## the reaction MoO2Cl2* + Si* → MoO2Cl* + SiCl* on Mo/Si-terminated tetragonal MoSi2(110)
rev-vdW-DF2 results
breaking Mo-Cl bond distance at the TS: 3.96 Å
chlorine-silicon distance in the activated complex (bond being formed): 2.72 Å
modulus of the imaginary harmonic frequency of the transition structure on a rigid slab: 52 cm⁻¹
q_ads(TS), net Bader charge: -1.11 e
ΔE_ZPE‡ for the forward reaction: -0.03 eV